A (001)-oriented surface of Ni<sub>2</sub>RuZnGa<sub>2</sub> in #38 was studied in BEEF-vdW, on RPBE's structures, where its H adsorption energy (BEEF-vdW) equals -0.29 eV, its BEEF-vdW adsorption energy of CH<sub>3</sub> equals 0.79 eV and its ΔE_H* − ΔE_CH<sub>3</sub>* (BEEF-vdW) equals -1.08 eV.